DFT results

## LaPd4Zn6 [No. 187]
r2SCAN results
electronic density of states at the Fermi level N(E_F): 0.34 per eV per atom

## Cr4V2O9 [No. 165]
r2SCAN+U shifted to the HSE06 gap results
refractive index in the long-wavelength limit: 2.29
electronic dielectric constant: 5.26
refractive index at a wavelength of 589 nm: 2.39
long-wavelength Δn: 0.016
optical birefringence at 589 nm: 0.024
Abbe's number: 16

## Pb2HgNpO6 [No. 146]
r2SCAN results
6d-projected electron count per Np site in the occupied bands: 1.7
band center ε_6d − E_VBM of occupied Np states: -3.98 eV
5f-projected electron count per Np site in the occupied bands: 3.6
band center ε_5f − E_VBM of occupied Np states: -1.48 eV
2p-projected electron count per O site in the occupied bands: 4.7
band center ε_2p − E_VBM of occupied O states: -2.47 eV

## KCrSn2Cl8 [No. 2]
r2SCAN+U+rVV10 results
absolute local spin moment on Cr including SOC: 2.72 Bohr magnetons
net μ_spin (SOC): 3.00 μB per formula unit

## SrAu3Bi3 [No. 176]
r2SCAN+rVV10 results
Drude plasma frequency: 1.54 eV
rms electron group velocity at E_F: 3.30 ×10⁵ m/s
ρ·λ: 80.9 ×10⁻¹⁶ Ω m²
ω_p,min: 1.30 eV
maximum plasma frequency: 1.93 eV
figure of merit ρλ along the optimal transport axis: 56.8 ×10⁻¹⁶ Ω m²

## ScNiAs2 [No. 129]
r2SCAN results
remark: metallic, and in good metals electrons carry most of the heat
Pugh's ratio B/G: 2.10
longitudinal sound velocity: 5.18 km s⁻¹
S-wave velocity V_S: 2.80 km s⁻¹
average sound velocity: 3.12 km s⁻¹
Debye temp.: 366 K
minimal lattice thermal conductivity (k_min): 0.93 W m⁻¹ K⁻¹

## VW5Mo2 [I4/mmm]
r2SCAN results
Fermi-level DOS projected onto V 3d orbitals (per eV per V atom): 0.59
Fermi-level DOS projected onto W 5d orbitals (per eV per W atom): 0.31
Fermi-level DOS projected onto Mo 4d orbitals (per eV per Mo atom): 0.35

## Li2Fe(CO3)2 [No. 14]
HSE06 results
theoretical band gap E_g: 4.2 eV

## Na3Ce2NpTe6 [No. 12]
r2SCAN+rVV10 results
effective mass of electrons at an angle of 3° to the normal of the ab plane: 2.6 m₀
effective electron mass in the b direction: 3.1 m₀
electron effective mass along a direction 3° from [100]: 3.2 m₀

## calcium magnesium silicide [No. 129]
r2SCAN results
principal component of the electric field gradient at the calcium site: 0.72 ×10²¹ V/m²
asymmetry parameter η of the Ca EFG tensor: 0.00
magnitude of the Ca quadrupole coupling constant: 0.712 MHz
highest Ca NQR frequency: 0.153 MHz
principal component of the electric field gradient at the magnesium site: -0.162 ×10²¹ V/m²
asymmetry parameter η of the Mg EFG tensor: 0.00

## RuIrCu [No. 129]
r2SCAN results
mean net atomic charge of Ru from Bader analysis: 0.15 e
mean net atomic charge of Ir from Bader analysis: -0.29 e
mean net atomic charge of Cu from Bader analysis: 0.14 e

## Hf3Ru4Ga [No. 47]
r2SCAN results
Drude plasma frequency: 4.22 eV
rms electron group velocity at E_F: 6.12 ×10⁵ m/s
ρ·λ: 17.8 ×10⁻¹⁶ Ω m²
ω_p,min: 3.52 eV
maximum plasma frequency: 5.02 eV
figure of merit ρλ along the optimal transport axis: 13.5 ×10⁻¹⁶ Ω m²